Compound	Symmetry	Method	Remark	Result
YSm$_{2}$Li$_{3}$Te$_{6}$	C2/m, no. 12	r2SCAN+rVV10	-	density of states effective mass for electrons 1.0 m₀; effective DOS N$_{c}$ (T = 300 K) 2.7e+19 cm^-3; splitting between the lowest and second-lowest conduction bands 0.38 eV; effective mass of a hole (m*$_{h}$) 0.55 m₀; valence band DOS mass 1.2 m₀; effective density of states at the valence band edge at 300 K 3.2e+19 cm^-3
V9Cu	Cmmm	DFT-r2SCAN	metallic, and in good metals electrons carry most of the heat	Pugh ratio (K/G) 7.81; longitudinal sound velocity 5.77 km s⁻¹; v$_{t}$ 1.91 km s⁻¹; average sound velocity 2.17 km s⁻¹; Debye characteristic temperature 275 K; κ$_{min}$ 0.96 W/(m·K)
VAgCs$_{2}$Br$_{6}$	Fm$\bar{3}$m, no. 225	r2SCAN+U+rVV10	-	separation of the two highest valence bands in the VBM spin channel 0.00 eV
TaTi$_{2}$S$_{6}$	P$\bar{3}$1m, no. 162	r2SCAN+rVV10	-	Ti 3d PDOS at E$_{F}$ (states/eV/Ti atom) 0.97; Ta 5d PDOS at E$_{F}$ (states/eV/Ta atom) 0.76; S 3p PDOS at E$_{F}$ (states/eV/S atom) 0.12
SnKRbS$_{3}$	P$\bar{1}$, no. 2	r2SCAN+rVV10	-	electron band mass 0.50 m₀
C$_{10}$H$_{9}$BrO$_{5}$	P$\bar{1}$, no. 2	r2SCAN+rVV10	-	atomic volume 9.6 Å^3/atom
La2MnN3	P1	DFT-r2SCAN	-	La 5d PDOS at E$_{F}$ (states/eV/La atom) 0.080; La 4f PDOS at E$_{F}$ (states/eV/La atom) 0.022; Mn 3d PDOS at E$_{F}$ (states/eV/Mn atom) 0.26; N 2p PDOS at E$_{F}$ (states/eV/N atom) 0.070
PrRbTe$_{4}$	P4/nbm, no. 125	r2SCAN+rVV10 shifted to the HSE06 gap	4f levels left out	theoretical excess of the optical onset over the energy gap 1.07 eV; optical absorption edge at 10 μm⁻¹ (direct transitions only) 2.09 eV; direct-transition absorption coefficient α(589 nm) 13 per μm; photovoltaic efficiency limit of a 0.5 μm film from direct optical transitions 8.2 %
Co$_{2}$ZnCaF$_{8}$	Cmmm, no. 65	r2SCAN+U	-	Zn 3d orbital occupancy per atom 10; occupied Zn 3d band center relative to the valence band maximum -4.08 eV; Co 3d orbital occupancy per atom 7.1; occupied Co 3d band center relative to the valence band maximum -2.11 eV; F 2p orbital occupancy per atom 5.8; occupied F 2p band center relative to the valence band maximum -3.83 eV
Pt$_{3}$Ge$_{2}$Si$_{2}$	C2/m, no. 12	DFT-r2SCAN	-	imaginary dielectric function ε$_{2}$ (interband only) at 0.5 eV 43; imaginary dielectric function ε$_{2}$ (interband only) at 0.75 eV 30; imaginary dielectric function ε$_{2}$ (interband only) at 1 eV 29; imaginary dielectric function ε$_{2}$ (interband only) at 1.25 eV 24; imaginary dielectric function ε$_{2}$ (interband only) at 1.5 eV 21; imaginary dielectric function ε$_{2}$ (interband only) at 2 eV 21
PdK$_{2}$Cl$_{4}$	P4/mmm, no. 123	r2SCAN+rVV10	-	density of states effective mass for electrons 1.5 m₀; effective DOS N$_{c}$ (T = 300 K) 4.8e+19 cm^-3; splitting between the lowest and second-lowest conduction bands 4.36 eV; effective mass of a hole (m*$_{h}$) 2.9 m₀; valence band DOS mass 6.1 m₀; effective density of states at the valence band edge at 300 K 3.8e+20 cm^-3
Rb$_{2}$S$_{2}$	P$\bar{6}$2m, no. 189	r2SCAN+rVV10	-	hole eff. mass (ab plane) 17 m₀; c-axis hole effective mass 1.7 m₀
Cs2TlIrBr6	Fm-3m	DFT-r2SCAN	-	electronic band gap at the r2SCAN level without SOC 1.77 eV
Ga$_{3}$Mo$_{4}$Zr$_{2}$C$_{3}$	C2/c, no. 15	DFT-r2SCAN	metallic, and in good metals electrons carry most of the heat	Pugh ratio (K/G) 1.81; longitudinal sound velocity 6.28 km s⁻¹; v$_{t}$ 3.54 km s⁻¹; average sound velocity 3.94 km s⁻¹; Debye characteristic temperature 486 K; κ$_{min}$ 1.3 W/(m·K)
AuPtSb$_{4}$	P2$_{1}$/c, no. 14	DFT-r2SCAN	-	DOS at E$_{F}$ 0.42 per eV per atom
Ce4Rh12Si	Im-3m	DFT-r2SCAN	-	imaginary dielectric function ε$_{2}$ (interband only) at 0.5 eV 86; imaginary dielectric function ε$_{2}$ (interband only) at 0.75 eV 44; imaginary dielectric function ε$_{2}$ (interband only) at 1 eV 35; imaginary dielectric function ε$_{2}$ (interband only) at 1.25 eV 31; imaginary dielectric function ε$_{2}$ (interband only) at 1.5 eV 28; imaginary dielectric function ε$_{2}$ (interband only) at 2 eV 20